Calculations on a single Sn adatom at a close-packed step of W(110) with transition-state theory on r²SCAN+rVV10 (remark: this method missed its lab check on barriers; the slab's magnetism may be an artefact) yield a rate per path of hopping on the terrace (25 °C) of 11000 s⁻¹, a rate per path of hopping on the terrace (100 °C) of 510000 s⁻¹, a rate per path of hopping on the terrace (250 °C) of 4e+07 s⁻¹ and a rate per path of hopping on the terrace (400 °C) of 4.6e+08 s⁻¹.
With PBEsol on HSE06 geometries, we obtain for F on O's site next to Hf on La's site in hexagonal La2O3 (space group P-3m1) (charge -1, spin 1/2, on the O site with 6 La at a mean 2.73 Å, about C1 symmetry, nucleus: La with 7 O at 2.30 to 2.90 Å, 3.7 Å from the atom with the most spin) (remark: the cell is far too small for this state) a net spin on the atom (in its Voronoi cell) of 0.085 electrons.